DFT results

Q: What does r2SCAN give for RhPt5 (Cmmm)?
A: The site-projected magnetic moment of Rh is 1.11 Bohr magnetons.

Q: What does r2SCAN give for Ca2CuAu4Si3 (P-4m2, #115)?
A: The magnitude of CQ(Cu) is 16.0 MHz and the highest-frequency Cu NQR line is 7.99 MHz.